Calculated properties

formula & symmetry & method & result \\
\hline
Au1 F6 Na1 & #148 & r²SCAN & conduction-band density-of-states effective mass 29 m0; effective DOS N$_{c}$ (T = 300 K) 3.9e+21 per cm³; energy offset of the second conduction band from the first 0.00 eV; hole effective mass 5.1 m0; density-of-states mass m$_{d}$* for holes 17 m0; valence band effective density of states N$_{v}$ at 300 K 1.7e+21 per cm³ \\
Br6 In1 Tl1 Zr1 & #163 & r²SCAN+rVV10 & electric field gradient (EFG) V$_{zz}$ at zirconium nuclei 0.35 ×10²¹ V/m²; η$_{Q}$(Zr) 0.00; abs(C$_{Q}$) for Zr 1.50 MHz; highest-frequency Zr NQR line 0.449 MHz; electric field gradient (EFG) V$_{zz}$ at bromine nuclei 12.0 ×10²¹ V/m²; η$_{Q}$(Br) 0.98 \\